DFT results

SrPbLaTaO6 (Cm) (on the lattice of BaSrLaTaO6) was studied in HSE06, where its average nearest-neighbor distance ⟨dNN⟩ equals 2.137 Å and its mean Pb-site bond distance (CN = 5) equals 2.584 Å.
HfNbSi (Ima2) (on the lattice of HfWSi) was studied in r2SCAN, where its average nearest-neighbor distance ⟨dNN⟩ equals 2.609 Å and its mean Nb-site bond distance (CN = 4) equals 2.640 Å.
Al2SSe2 (Cc) (+2% biaxial strain in the (010) plane, other dimensions held) was studied in r2SCAN, where its average nearest-neighbor distance ⟨dNN⟩ equals 2.290 Å, its shortest bond length from Se to its first coordination sphere equals 2.436 Å and its longest Se–X distance (X = first-shell neighbor) equals 2.458 Å.
L12 ZrIr3 (on the lattice of ZrPt3) was studied in PBEsol, where its average nearest-neighbor distance ⟨dNN⟩ equals 2.823 Å and its mean Ir-site bond distance (CN = 12) equals 2.823 Å.
Within PBEsol, Zr4GaGeC2 (P-6m2) (on the lattice of Zr4GaSnC2) is found to have an average nearest-neighbor distance ⟨dNN⟩ of 2.474 Å and a mean Ge-site bond distance (CN = 12) of 3.140 Å.
RbK2ScCl6 (R-3) (+1.5% uniaxial strain along [11-20], other dimensions held) was studied in r2SCAN, where its average nearest-neighbor distance ⟨dNN⟩ equals 2.708 Å, its shortest bond length from Cl to its first coordination sphere equals 2.505 Å and its longest Cl–X distance (X = first-shell neighbor) equals 2.508 Å.
CdZn4Se5 (R3m) (on the lattice of CdZn4S5) was studied in r2SCAN, where its average nearest-neighbor distance ⟨dNN⟩ equals 2.356 Å and its mean Se-site bond distance (CN = 4) equals 2.379 Å.
Within r2SCAN, Mg2SSe (P-4m2) (+1.5% biaxial strain in the (100) plane, other dimensions held) is found to have an average nearest-neighbor distance ⟨dNN⟩ of 2.512 Å, a shortest bond length from S to its first coordination sphere of 2.488 Å and a longest S–X distance (X = first-shell neighbor) of 2.497 Å.
Within HSE06, Ti2SiGeO8 (I-4m2) (on the lattice of Hf2SiGeO8) is found to have an average nearest-neighbor distance ⟨dNN⟩ of 1.779 Å and a mean Ti-site bond distance (CN = 8) of 2.174 Å.
Within r2SCAN, In3Ga5As8 (P3m1) (on the lattice of In3Ga5Sb8) is found to have an average nearest-neighbor distance ⟨dNN⟩ of 2.690 Å and a mean As-site bond distance (CN = 4) of 2.728 Å.
NbSbP2O10 (P4mm) (+1.6% biaxial strain in the (001) plane, other dimensions held) was studied in r2SCAN, where its average nearest-neighbor distance ⟨dNN⟩ equals 1.633 Å, its shortest bond length from Nb to its first coordination sphere equals 1.778 Å and its longest Nb–X distance (X = first-shell neighbor) equals 2.157 Å.
Y3PSe2 (P-3m1) (on the lattice of Y3PS2) was studied in r2SCAN, where its average nearest-neighbor distance ⟨dNN⟩ equals 2.761 Å and its mean Se-site bond distance (CN = 6) equals 2.827 Å.
Within r2SCAN, Rb2OsO2F4 (C2/m) (+2.25% shear strain between [010] and [100]) is found to have an average nearest-neighbor distance ⟨dNN⟩ of 2.112 Å, a shortest bond length from Rb to its first coordination sphere of 2.932 Å and a longest Rb–X distance (X = first-shell neighbor) of 3.275 Å.
SrLaAgAl (F-43m) (on the lattice of SrLaAgSn) was studied in r2SCAN, where its average nearest-neighbor distance ⟨dNN⟩ equals 3.403 Å and its mean Al-site bond distance (CN = 8) equals 3.403 Å.
Y2SSe2 (R-3m) (on the lattice of Bi2SSe2) was studied in HSE06+D3, where its average nearest-neighbor distance ⟨dNN⟩ equals 2.773 Å and its mean Y-site bond distance (CN = 6) equals 2.836 Å.
Sr4ZnCdAs4 (Cm) (on the lattice of Ca4ZnCdAs4) was studied in PBEsol, where its average nearest-neighbor distance ⟨dNN⟩ equals 2.708 Å and its first-shell ⟨d⟩ at the Sr site equals 3.043 Å.
Pd2In3 (P-3m1) (-2.4% biaxial strain in the (0001) plane, other dimensions held) was studied in r2SCAN, where its average nearest-neighbor distance ⟨dNN⟩ equals 2.715 Å and its longest In–X distance (X = first-shell neighbor) equals 3.243 Å.
HfIrPtNi (Pmmm) (on the lattice of TiIrPtNi) was studied in r2SCAN, where its average nearest-neighbor distance ⟨dNN⟩ equals 2.641 Å and its mean Hf-site bond distance (CN = 12) equals 2.683 Å.
Within r2SCAN, ZnTiN2 (I-42d) (+4.5% biaxial strain in the (001) plane, other dimensions held) is found to have an average nearest-neighbor distance ⟨dNN⟩ of 2.004 Å, a shortest bond length from Ti to its first coordination sphere of 1.962 Å and a longest Ti–X distance (X = first-shell neighbor) of 1.962 Å.
Within r2SCAN, RhIr2Mg3 (P4/mmm) (on the lattice of RhNi2Mg3) is found to have an average nearest-neighbor distance ⟨dNN⟩ of 2.632 Å and a mean Ir-site bond distance (CN = 14) of 2.811 Å.
MgZn3Se2Te2 (P3m1) (-3.6% biaxial strain in the (0001) plane, other dimensions held) was studied in HSE06, where its average nearest-neighbor distance ⟨dNN⟩ equals 2.505 Å, its shortest bond length from Te to its first coordination sphere equals 2.572 Å and its longest Te–X distance (X = first-shell neighbor) equals 2.735 Å.
Within r2SCAN, Li2CdCl2Br2 (Cmmm) (on the lattice of Li2MgCl2Br2) is found to have an average nearest-neighbor distance ⟨dNN⟩ of 2.658 Å and a mean Cd-site bond distance (CN = 6) of 2.691 Å.
Within r2SCAN, HfAuGa (F-43m) (+3% biaxial strain in the (001) plane, other dimensions held) is found to have an average nearest-neighbor distance ⟨dNN⟩ of 2.744 Å, a shortest bond length from Hf to its first coordination sphere of 2.744 Å and a longest Hf–X distance (X = first-shell neighbor) of 2.744 Å.
Cs2PtCl2Br2 (Pmm2) (-3% biaxial strain in the (001) plane, other dimensions held) was studied in r2SCAN, where its average nearest-neighbor distance ⟨dNN⟩ equals 2.688 Å, its shortest bond length from Cs to its first coordination sphere equals 3.460 Å and its longest Cs–X distance (X = first-shell neighbor) equals 3.640 Å.
Within r2SCAN, Ga7P3AsSb3 (R3m) (on the lattice of In7P3AsSb3) is found to have an average nearest-neighbor distance ⟨dNN⟩ of 2.609 Å and a mean Ga-site bond distance (CN = 4) of 2.694 Å.
Within HSE06, CsKS2 (Imm2) (on the lattice of CsRbS2) is found to have an average nearest-neighbor distance ⟨dNN⟩ of 2.739 Å and a mean K-site bond distance (CN = 6) of 3.421 Å.
Within r2SCAN+D3(BJ), In2Bi2Se5 (P-3m1) (-4.5% biaxial strain in the (0001) plane, other dimensions held) is found to have an average nearest-neighbor distance ⟨dNN⟩ of 2.814 Å, a shortest bond length from Bi to its first coordination sphere of 2.798 Å and a longest Bi–X distance (X = first-shell neighbor) of 3.041 Å.
Within r2SCAN, TaPt (Pmma) (+2% uniaxial strain along [001], other dimensions held) is found to have an average nearest-neighbor distance ⟨dNN⟩ of 2.788 Å, a shortest bond length from Ta to its first coordination sphere of 2.788 Å and a longest Ta–X distance (X = first-shell neighbor) of 2.970 Å.
Within HSE06, Ba4Hf3O10 (I4/mmm) (+1.5% shear strain between [100] and [001]) is found to have an average nearest-neighbor distance ⟨dNN⟩ of 2.248 Å, a shortest bond length from O to its first coordination sphere of 2.072 Å and a longest O–X distance (X = first-shell neighbor) of 2.114 Å.
CsRbAg2Te2 (P-3m1) (on the lattice of CsKAg2Te2) was studied in HSE06, where its average nearest-neighbor distance ⟨dNN⟩ equals 3.133 Å and its mean Rb-site bond distance (CN = 12) equals 3.752 Å.
Mg2Zn2STe2Se (Pm) (on the lattice of Cd2Zn2STe2Se) was studied in r2SCAN, where its average nearest-neighbor distance ⟨dNN⟩ equals 2.529 Å and its mean Mg-site bond distance (CN = 4) equals 2.679 Å.
cubic SrTiO3 (Pm-3m) (+2.25% shear strain between [110] and [001]) was studied in r2SCAN, where its average nearest-neighbor distance ⟨dNN⟩ equals 2.111 Å, its shortest bond length from Ti to its first coordination sphere equals 1.954 Å and its longest Ti–X distance (X = first-shell neighbor) equals 1.954 Å.